Compound, Symmetry, Functional, Calculated band gap with spin-orbit coupling [eV]
tetragonal Nb3Au2, I4/mmm, DFT-r2SCAN, 0.00
monoclinic Pt2SnBi2, P21/m, DFT-HSE06, 0.00
Cr2Rh9Ir, P4/mmm, DFT-r2SCAN, 0.00
tetragonal Ta2WCo9, P4/mmm, DFT-r2SCAN, 0.00
monoclinic Pd5Pt5In2, C2/m, DFT-r2SCAN, 0.00
monoclinic Mn2Pd4Au3, C2/m, DFT-r2SCAN, 0.00
orthorhombic AgZnSb, Aem2, DFT-HSE06, 0.00
tetragonal In4GeSb2Po, I-42m, DFT-HSE06, 0.00
cubic Nb6RuAu, Pm-3, DFT-r2SCAN, 0.00
tetragonal ordered SnSe0.8S0.2, I4/mmm, r²SCAN+rVV10, 0.15
orthorhombic Au5Ge, Cmmm, DFT-r2SCAN, 0.00
rhombohedral YAg2Au4Al, R-3m, DFT-r2SCAN, 0.00